RuW4MoTa6 in Imm2, #44 was studied in mBEEF, where its density of states within about 0.4 eV of the Fermi level equals 0.542 states/eV per atom.
Within DFT (PBEsol), zircon-type VLuO4 (+0.5% uniaxial strain along [110]) is found to have an electron effective mass of 1.09 m_e.